First-principles data

Formula; Symmetry; Functional; Remark; Result; observed
Mg4Bi2O; I4/mmm; MACE-MPA-0 (machine-learned potential); -; "shear modulus (Hill average) 27.14 GPa; Young's modulus (Hill average) 66.97 GPa; elastic constant C11 76.79 GPa; elastic constant C12 21.50 GPa; elastic constant C13 24.56 GPa; elastic constant C33 82.61 GPa"; -
KLaO2; P6_3/mmc; optPBE-vdW; -; "shear modulus (Hill average) 33.16 GPa; Young's modulus (Hill average) 85.40 GPa; elastic constant C11 153.6 GPa; elastic constant C12 54.94 GPa; elastic constant C13 27.08 GPa"; -
Mg3Sc2Au2Zn; P-4m2; SevenNet-l3i5 (machine-learned potential); -; "shear modulus (Hill average) 18.48 GPa; Young's modulus (Hill average) 51.24 GPa; elastic constant C11 112.0 GPa; elastic constant C12 42.85 GPa; elastic constant C13 71.99 GPa; elastic constant C33 80.83 GPa"; -
CuAl; Pmmn; PET-OMAD-S (machine-learned potential); -; "shear modulus (Hill average) 52.35 GPa; Young's modulus (Hill average) 136.0 GPa; highest zone-centre vibration of the computed cell 346.9 cm⁻¹; Poisson's ratio (Hill average) 0.299; longitudinal speed of sound in a polycrystal 5.663 km/s; transverse speed of sound in a polycrystal 3.033 km/s"; CuAl (body-centred orthorhombic): Young's modulus 138 GPa
CsRbThPbS4; P2/m; MACE-MPA-0+D3(BJ) (machine-learned potential); -; "shear modulus (Hill average) 19.78 GPa; Young's modulus (Hill average) 50.28 GPa; highest zone-centre vibration of the computed cell 278.5 cm⁻¹; energy of mixing from Rb2ThPbS4 and Cs2ThPbS4 in the P2/m structure -7.349 meV/atom; Poisson's ratio (Hill average) 0.271; longitudinal speed of sound in a polycrystal 3.439 km/s"; -
Hf4ZnSnO2; P-6m2; SevenNet-l3i5 (machine-learned potential); -; "shear modulus (Hill average) 35.35 GPa; Young's modulus (Hill average) 97.00 GPa; elastic constant C11 187.1 GPa; elastic constant C12 93.15 GPa; elastic constant C13 103.1 GPa; elastic constant C33 164.4 GPa"; -
MgZn4O5; I-4m2; MACE-MPA-0 (machine-learned potential); -; "shear modulus (Hill average) 43.05 GPa; Young's modulus (Hill average) 116.0 GPa; elastic constant C11 204.1 GPa; elastic constant C12 67.99 GPa; elastic constant C13 111.8 GPa; elastic constant C33 151.5 GPa"; -
NaScGeBr3Cl3; P1; PET-MAD-S 1.6 (machine-learned potential); -; "shear modulus (Hill average) 8.48 GPa; Young's modulus (Hill average) 22.27 GPa; Poisson's ratio (Hill average) 0.314; longitudinal speed of sound in a polycrystal 3.122 km/s; transverse speed of sound in a polycrystal 1.627 km/s; elastic Debye temperature 178.4 K"; -
TiRuAuPt; Pmmm; MACE-MPA-0 (machine-learned potential); -; "shear modulus (Hill average) 95.30 GPa; Young's modulus (Hill average) 250.6 GPa; Poisson's ratio (Hill average) 0.315; longitudinal speed of sound in a polycrystal 4.918 km/s; transverse speed of sound in a polycrystal 2.557 km/s; elastic Debye temperature 342.4 K"; -
TiAl; P-6m2; PET-OMAD-S (machine-learned potential); -; "shear modulus (Hill average) 54.22 GPa; Young's modulus (Hill average) 134.7 GPa; elastic constant C11 137.6 GPa; elastic constant C12 61.87 GPa; elastic constant C13 48.39 GPa; elastic constant C33 196.8 GPa"; TiAl (P4/mmm): shear modulus 58.5 GPa (single crystal, relaxed, resolved on {111}<11-2> slip system, from measured elastic constants), Young's modulus 175.6 GPa
MgTiCuIn; P4mm; PET-OMat-S (machine-learned potential); -; "shear modulus (Hill average) 39.67 GPa; Young's modulus (Hill average) 101.3 GPa; elastic constant C11 120.2 GPa; elastic constant C12 56.55 GPa; elastic constant C13 53.17 GPa; elastic constant C33 115.2 GPa"; -
NaAgS; P4/nmm; MACE-MPA-0 (machine-learned potential); -; "shear modulus (Hill average) 20.53 GPa; Young's modulus (Hill average) 52.83 GPa; elastic constant C11 73.83 GPa; elastic constant C12 17.40 GPa; elastic constant C13 28.99 GPa; elastic constant C33 73.67 GPa"; -
In5Ga2N3As4; R3m; PET-OMAD-S (machine-learned potential); -; "shear modulus (Hill average) 22.29 GPa; Young's modulus (Hill average) 60.70 GPa; elastic constant C11 95.46 GPa; elastic constant C12 60.27 GPa; elastic constant C13 50.42 GPa; elastic constant C33 153.1 GPa"; -
CaSnP2O8; C2/m; MACE-MPA-0 (machine-learned potential); -; "shear modulus (Hill average) 48.95 GPa; Young's modulus (Hill average) 119.5 GPa; Poisson's ratio (Hill average) 0.221; longitudinal speed of sound in a polycrystal 6.132 km/s; transverse speed of sound in a polycrystal 3.670 km/s; elastic Debye temperature 510.6 K"; -
TiV2Ga4; I4/mmm; SevenNet-l3i5 (machine-learned potential); -; "shear modulus (Hill average) 54.49 GPa; Young's modulus (Hill average) 143.0 GPa; elastic constant C11 181.9 GPa; elastic constant C12 116.6 GPa; elastic constant C13 84.77 GPa; elastic constant C33 206.5 GPa"; -
InGa3P2Bi2; Amm2; SevenNet-0 (machine-learned potential); doubtful: it relaxed to a cell whose proportions differ from the given one's by over 8%; "shear modulus (Hill average) 11.92 GPa; Young's modulus (Hill average) 32.48 GPa; Poisson's ratio (Hill average) 0.362; longitudinal speed of sound in a polycrystal 3.056 km/s; transverse speed of sound in a polycrystal 1.421 km/s; elastic Debye temperature 156.4 K"; -
Ag2Au2Br3Cl5; P1; SevenNet-0+D3(BJ) (machine-learned potential); -; "shear modulus (Hill average) 3.51 GPa; Young's modulus (Hill average) 9.63 GPa; highest zone-centre vibration of the computed cell 299.1 cm⁻¹; energy of mixing from AgAuCl4 and AgAuBr4 in the C2/c structure 0.282 meV/atom; Poisson's ratio (Hill average) 0.371"; -
zircon-type ScVO4; I41/amd; DFT-PBEsol; -; "shear modulus (Hill average) 47.10 GPa; Young's modulus (Hill average) 128.8 GPa; elastic constant C11 271.3 GPa; elastic constant C12 86.01 GPa; elastic constant C13 109.1 GPa"; -
Cs2Mg2PBi; P4mm; PET-MAD-S 1.6 (machine-learned potential); -; "shear modulus (Hill average) 15.28 GPa; Young's modulus (Hill average) 36.06 GPa; elastic constant C11 49.87 GPa; elastic constant C12 3.38 GPa; elastic constant C13 11.10 GPa; elastic constant C33 24.02 GPa"; -
Pb5S2Te3; C2/m; DFT (LDA); -; "shear modulus (Hill average) 32.52 GPa; Young's modulus (Hill average) 81.40 GPa; Poisson's ratio (Hill average) 0.252; longitudinal speed of sound in a polycrystal 3.387 km/s; transverse speed of sound in a polycrystal 1.951 km/s"; -
BaFe2P2; I4/mmm; PET-OMAD-S (machine-learned potential); -; "shear modulus (Hill average) 54.01 GPa; Young's modulus (Hill average) 131.8 GPa; elastic constant C11 183.2 GPa; elastic constant C12 61.34 GPa; elastic constant C13 45.06 GPa; elastic constant C33 88.10 GPa"; -
KLiMgS2; I-4m2; MACE-MPA-0+D3(BJ) (machine-learned potential); -; "shear modulus (Hill average) 14.83 GPa; Young's modulus (Hill average) 37.83 GPa; elastic constant C11 70.39 GPa; elastic constant C12 6.93 GPa; elastic constant C13 12.33 GPa; elastic constant C33 50.21 GPa"; -
Cu2InGaTe4; I-42m; DFT-PBEsol; -; "shear modulus (Hill average) 22.84 GPa; Young's modulus (Hill average) 59.99 GPa; elastic constant C11 72.77 GPa; elastic constant C12 43.55 GPa; elastic constant C13 43.91 GPa; elastic constant C33 72.73 GPa"; -
Y3NiLi2Al3; P-62m; MACE-MPA-0 (machine-learned potential); -; "shear modulus (Hill average) 32.36 GPa; Young's modulus (Hill average) 80.32 GPa; elastic constant C11 87.44 GPa; elastic constant C12 27.06 GPa; elastic constant C13 37.47 GPa; elastic constant C33 87.53 GPa"; -
Ir5RhCo4; Amm2; PET-OMat-S (machine-learned potential); -; "shear modulus (Hill average) 156.9 GPa; Young's modulus (Hill average) 385.2 GPa; highest zone-centre vibration of the computed cell 245.1 cm⁻¹; energy of mixing from Rh3Co2 and Ir3Co2 in the I4/mmm structure -4.187 meV/atom; Poisson's ratio (Hill average) 0.228; longitudinal speed of sound in a polycrystal 5.175 km/s"; -
Be2ZnCdS4; Pc; SevenNet-0 (machine-learned potential); -; "shear modulus (Hill average) 33.64 GPa; Young's modulus (Hill average) 86.77 GPa; Poisson's ratio (Hill average) 0.290; longitudinal speed of sound in a polycrystal 5.551 km/s; transverse speed of sound in a polycrystal 3.021 km/s; elastic Debye temperature 381.1 K"; -
LaSn3P4; Pm-3m; DFT-PBEsol; -; "shear modulus (Hill average) 36.47 GPa; Young's modulus (Hill average) 94.20 GPa; highest zone-centre vibration of the computed cell 316.8 cm⁻¹; Poisson's ratio (Hill average) 0.291; longitudinal speed of sound in a polycrystal 4.704 km/s; transverse speed of sound in a polycrystal 2.552 km/s"; -
chalcopyrite AgAlSe2; -; DFT (r2SCAN); -; "shear modulus (Hill average) 17.73 GPa; Young's modulus (Hill average) 48.40 GPa; elastic constant C11 78.83 GPa; elastic constant C12 51.25 GPa; elastic constant C13 51.85 GPa; elastic constant C33 69.81 GPa"; -
NaAuI2; P6_3/mmc; DFT-PBEsol; -; "shear modulus (Hill average) 2.26 GPa; Young's modulus (Hill average) 6.32 GPa; elastic constant C11 9.28 GPa; elastic constant C12 6.04 GPa; elastic constant C13 12.01 GPa"; -
AgSe2O5; C2/c; rVV10; -; "shear modulus (Hill average) 13.67 GPa; Young's modulus (Hill average) 34.99 GPa; Poisson's ratio (Hill average) 0.280"; -
IrPTe; Pmn2_1; PET-OMat-S+D3(BJ) (machine-learned potential); -; "shear modulus (Hill average) 88.12 GPa; Young's modulus (Hill average) 223.7 GPa; Poisson's ratio (Hill average) 0.270; longitudinal speed of sound in a polycrystal 5.225 km/s; transverse speed of sound in a polycrystal 2.935 km/s; elastic Debye temperature 364.5 K"; -
K2PbSeSO8; R3m; MACE-MPA-0 (machine-learned potential); -; "shear modulus (Hill average) 12.22 GPa; Young's modulus (Hill average) 32.34 GPa; highest zone-centre vibration of the computed cell 1040 cm⁻¹; Poisson's ratio (Hill average) 0.323; longitudinal speed of sound in a polycrystal 3.310 km/s; transverse speed of sound in a polycrystal 1.692 km/s"; -